formula	symmetry	theory	density [g/cm³]	mean distance to the nearest neighbour [Å]	lattice constant a [Å]	lattice constant b [Å]	lattice constant c [Å]	β of the conventional cell [°]
Ca3La6B2CSn3	C2/m	r²SCAN	5.244	2.779	12.75	7.396	9.024	90.21